First-principles data

According to PBEsol, Cs2Pt3S2Se2 in Fmm2, orthorhombic (ε_[100] = -1.5%, uniaxial) has a calculated band gap Eg of 1.37 eV.
At the HSE06@PBE level, GeSi3O8 in Cmmm, orthorhombic (-1.6% isotropic strain within the (001) plane) shows a calculated band gap Eg of 6.15 eV.